DFT results

Q: What does r²SCAN give for tetragonal SrMg3In (space group I4/mmm, No. 139)?
A: The magnetic moment is 0.0 μ_B/atom.

Task: estimate the r²SCAN result for orthorhombic bismuth niobate (space group Imm2, No. 44).
Answer: magnetic moment 0.0 μ_B/atom

Q: What does r²SCAN give for monoclinic Nb12CrGa5C6 (space group Cm, No. 8)?
A: The volume per atom is 14 Å³ per atom.

Q: What does r²SCAN give for monoclinic IrCuSi2 (space group C2/m, No. 12)?
A: The volume per atom is 15 Å³ per atom.

Q: What does r²SCAN give for cubic ZnCr2Te4 (space group Fd-3m, No. 227)?
A: The enthalpy of formation is -0.5 eV atom⁻¹.

Q: What does r²SCAN+rVV10 give for rhombohedral sodium tin bromide (space group R3c, No. 161)?
A: The calculated minimum direct band gap is 2.71 eV.

Q: What does PBEsol give for tetragonal Y3Fe4Ni2Ge6 (space group I4/mmm, No. 139)?
A: The shear modulus of elasticity is 59 GPa and the modulus of elasticity is 155 GPa.

Task: estimate the r²SCAN result for orthorhombic Zn2GeO3 (space group Pna21, No. 33).
Answer: magnetic moment 0.0 μ_B/atom